Calculated properties

With HSE06 ΔSCF on r2SCAN geometries, we obtain for the H–H complex (H_{i}–H_{i}) in AlN (charge 0, atom: Al with 1 H at 1.85 Å and 4 N at 1.88 to 1.93 Å, 1.8 Å from the defect) (remark: such values missed their lab check, which had only other elements) a ΔBE(Al 2p) vs. defect-free bulk of 0.19 eV.